Calculated properties

Task: estimate the r2SCAN result for the (101) surface plane of Ca5Pd4Ag (No. 123) (3.4 Å film).
Answer: mean distance to the nearest neighbour 2.784 Å, distance between the film's outermost nuclei 3.340 Å and shortest distance between two atoms 2.722 Å

Q: What does r2SCAN give for the (001) surface plane of Ti3B3N (No. 63) (6.0 Å film)?
A: The mean distance to the nearest neighbour is 1.925 Å, the distance between the film's outermost nuclei is 4.656 Å and the shortest distance between two atoms is 1.704 Å.

Q: What does HSE06 give for the (001) surface of Sc2S3 (Fddd) (10.9 Å film)?
A: The mean distance to the nearest neighbour is 2.492 Å, the distance between the film's outermost nuclei is 9.176 Å and the shortest distance between two atoms is 2.428 Å.

Task: estimate the r2SCAN result for the (100) surface plane of Ru2PtGa3 (No. 65) (8.4 Å film).
Answer: mean distance to the nearest neighbour 2.576 Å, distance between the film's outermost nuclei 6.604 Å and shortest distance between two atoms 2.539 Å

Q: What does r2SCAN give for the (100) surface plane of TiMo8 (No. 12) (18.0 Å film)?
A: The mean distance to the nearest neighbour is 2.641 Å, the distance between the film's outermost nuclei is 17.00 Å and the shortest distance between two atoms is 2.487 Å.

Task: estimate the PBEsol result for the (100) surface plane of Sr2Ca2Mg (No. 139) (6.2 Å film).
Answer: mean distance to the nearest neighbour 3.649 Å, distance between the film's outermost nuclei 4.168 Å and shortest distance between two atoms 3.559 Å

Q: What does r2SCAN give for the (100) surface plane of TiVC (No. 119) (4.1 Å film)?
A: The mean distance to the nearest neighbour is 2.011 Å, the distance between the film's outermost nuclei is 2.419 Å and the shortest distance between two atoms is 1.944 Å.

Task: estimate the HSE06 result for the (100) surface plane of KNaCdSnS4 (No. 82) (13.9 Å film).
Answer: mean distance to the nearest neighbour 2.556 Å, distance between the film's outermost nuclei 13.07 Å and shortest distance between two atoms 2.311 Å

Task: estimate the r2SCAN result for the (110) surface plane of MoRh2Zn (No. 123) (7.9 Å film).
Answer: mean distance to the nearest neighbour 2.597 Å, distance between the film's outermost nuclei 6.297 Å and shortest distance between two atoms 2.545 Å

Task: estimate the r2SCAN result for the (010) surface of HfRh6Al5 (Cmmm) (18.9 Å film).
Answer: mean distance to the nearest neighbour 2.572 Å, distance between the film's outermost nuclei 17.23 Å and shortest distance between two atoms 2.525 Å

Task: estimate the HSE06 result for the (100) surface plane of barium zincate (BaZnO2) (No. 62) (11.9 Å film).
Answer: mean distance to the nearest neighbour 2.064 Å, distance between the film's outermost nuclei 10.81 Å and shortest distance between two atoms 1.807 Å

Task: estimate the r2SCAN result for the (110) surface of ScZrRuIr (F-43m) (4.5 Å film).
Answer: mean distance to the nearest neighbour 2.636 Å, distance between the film's outermost nuclei 2.454 Å and shortest distance between two atoms 2.603 Å

Task: estimate the r2SCAN result for the (11-20) surface plane of Sc3HfC2Sb2 (No. 156) (8.4 Å film).
Answer: mean distance to the nearest neighbour 2.356 Å, distance between the film's outermost nuclei 7.628 Å and shortest distance between two atoms 2.097 Å

Task: estimate the r2SCAN result for the (100) surface of YPtZnAl2 (I4mm) (10.2 Å film).
Answer: mean distance to the nearest neighbour 2.589 Å, distance between the film's outermost nuclei 8.421 Å and shortest distance between two atoms 2.411 Å

Q: What does r2SCAN+D3(BJ) give for an atomically thin sheet of Hf2ZrTaS8 (No. 12) (1 layer)?
A: The mean distance to the nearest neighbour is 2.501 Å, the height between the outermost atoms is 2.952 Å, the lattice constant a is 7.147 Å and the lattice constant b is 12.38 Å.

Task: estimate the r2SCAN result for the (10-10) surface of ZrPdSi (P-62m) (11.4 Å film).
Answer: mean distance to the nearest neighbour 2.574 Å, distance between the film's outermost nuclei 10.37 Å and shortest distance between two atoms 2.472 Å

Task: estimate the r2SCAN result for the (110) surface plane of Ba2CdP2 (No. 36) (12.9 Å film).
Answer: mean distance to the nearest neighbour 2.799 Å, distance between the film's outermost nuclei 12.73 Å and shortest distance between two atoms 2.556 Å

Q: What does r2SCAN give for the (110) surface plane of La5As4Bi (No. 139) (6.2 Å film)?
A: The mean distance to the nearest neighbour is 3.004 Å, the distance between the film's outermost nuclei is 3.749 Å and the shortest distance between two atoms is 2.948 Å.

Q: What does PBEsol give for a (10-10)-oriented film of Mg3Sc3Pd2Au (about 12 Å thick (on the ordered crystal's own axes), with Ca for the outermost Mg)?
A: The mean distance to the nearest neighbour is 2.689 Å, the height between the outermost atoms is 11.10 Å and the distance from a replaced site to the nearest atom of the rest of the film is 2.727 Å.

Task: estimate the HSE06 result for the (11-20) surface plane of La2NiTiO6 (No. 148) (11.1 Å film) (remark: not the ground state).
Answer: mean distance to the nearest neighbour 2.011 Å, distance between the film's outermost nuclei 10.26 Å and shortest distance between two atoms 1.812 Å

Q: What does HSE06 give for the (010) surface plane of BeZnS2 (No. 8) (5.4 Å film)?
A: The mean distance to the nearest neighbour is 2.112 Å, the distance between the film's outermost nuclei is 3.952 Å and the shortest distance between two atoms is 2.012 Å.

Task: estimate the r2SCAN+D3(BJ) result for an atomically thin sheet of Nb2MoSe6 (No. 12) (2 layers).
Answer: mean distance to the nearest neighbour 2.535 Å, height between the outermost atoms 9.975 Å and mean spacing of the layers 6.423 Å

Q: What does HSE06 give for the (100) surface plane of Cs2HgClBr3 (No. 71) (5.4 Å film)?
A: The mean distance to the nearest neighbour is 2.937 Å, the distance between the film's outermost nuclei is 3.923 Å and the shortest distance between two atoms is 2.643 Å.

Q: What does r2SCAN give for the (110) surface plane of TiRhCu (No. 107) (6.7 Å film)?
A: The mean distance to the nearest neighbour is 2.527 Å, the distance between the film's outermost nuclei is 4.471 Å and the shortest distance between two atoms is 2.432 Å.